Ir7Zn (Fm-3m) / GGA-PBEsol / isotropic shear modulus μ (Hill approximation): 181.7 GPa / Young's modulus (Voigt–Reuss–Hill average): 464.4 GPa / stiffness matrix element C11: 510.4 GPa / stiffness matrix element C12: 267.3 GPa / stiffness matrix element C44: 237.9 GPa / Poisson's ratio (Voigt–Reuss–Hill average): 0.278
Cs2KIrH6 (Fm-3m) / LDA / compression modulus: 29 GPa
Mg2ZnCd3Se3Te3 (Cm) / GGA-PBEsol / average volume per atom: 29.5 A^3/atom
intermetallic Co2Sn3Pb (Fmm2, no. 42), 6 GPa / r²SCAN / average volume per atom: 17.8 A^3/atom
In3AlS6 (Cm) / r2SCAN+D3(BJ) / avg. 1NN shell distance (S site): 2.491 angstrom
cesium cobalt phosphide CsCo2P2 (I4/mmm, no. 139), [001] axis strained uniaxially by +0.8% / HSE06 / frequency of the lowest Γ-point optical mode (negative values denote imaginary frequencies): 70.52 cm⁻¹
barium cobalt zinc nitride Ba2CoZnN (P4/mmm, no. 123) / HISS+SOC (remark: without LO-TO splitting) / top zone-centre optical mode: 764 cm⁻¹
cesium thallium chloride Cs2TlCl3 (Immm, no. 71) / LDA / frequency of the lowest Γ-point optical mode (negative values denote imaginary frequencies): -43.66 cm⁻¹